the gas-phase protolysis Hf(N(CH3)2)3Cp + CH3OH → Hf(N(CH3)2)3(CH3O) + CpH / transition-state theory with Eckart tunneling on r2SCAN-D4//ωB97X-D3(BJ) (remark: the same calculation in ωB97M-V missed its lab check on rates; part of the path wasn't followed, so the barrier may be higher) / log10 of the high-pressure-limit rate constant (cm³ molecule⁻¹ s⁻¹) at 100 °C -19.1 / log10 of the high-pressure-limit rate constant (cm³ molecule⁻¹ s⁻¹) at 200 °C -18.3 / log10 of the high-pressure-limit rate constant (cm³ molecule⁻¹ s⁻¹) at 300 °C -17.7 / log10 of the high-pressure-limit rate constant (cm³ molecule⁻¹ s⁻¹) at 400 °C -17.2
bare Co(0001) surface, Cl atom (bonded to Al, and to Co of the surface; one of 3 alike) of intact adsorbed AlCl3, surface coverage 1.19 nm⁻² / RPBE ΔSCF on r2SCAN+rVV10 geometries (remark: its lab check passed, but had no case like this; at best metastable, as a reacted form is lower) / Cl 2p3/2 core-level binding energy relative to E_F (calibrated against one experimental peak) 198.66 eV
monoclinic ZrO2 [P21/c], Sn on Zr's site, net spin 1 μB at charge +1 and 0 μB at charge 0 / DD-r2SCAN (remark: from an extrapolated curve; such values missed their lab check) / Franck–Condon relaxation energy in charge state +1 after a vertical transition from charge state 0 1.17 eV / dimensionless Huang–Rhys coupling constant S for the defect relaxing in charge state +1 from its charge 0 geometry 31
S_O near the amorphous Al₂O₃/MoS₂ monolayer heterointerface, d = 3.6 Å from interface 1 into a-Al₂O₃, local coordination 3 × Al / HSE06+D3(BJ) (remark: one site in one model; shallow levels aren't counted; includes a wider rearrangement of the stack) / equilibrium charge state at E_F = E_VBM of monolayer MoS₂ 2 e / stable charge state with the Fermi level at the conduction band minimum of monolayer MoS₂ 0.00 e